Calculations on the band of the umbrella of CH3 bonded to Ga (2 modes per cell) at the reacting site after the step Hf-O-H* + GaMe3 → Hf-O-GaMe2* + CH4 (earlier: HfCl4 binds at O-H and loses Cl as HCl, then H2O replaces the grafted group's Cl with OH, releasing HCl (three times)) on hydroxylated α-cristobalite SiO2(101) (single silanols, 4.9 OH/nm²) (1.6 nm² supercell) with rev-vdW-DF2 (remark: not checked against measurements; the product may have lower forms) yield an absolute IR intensity A per cell (E-field perpendicular to the surface) of 5.6 km/mol.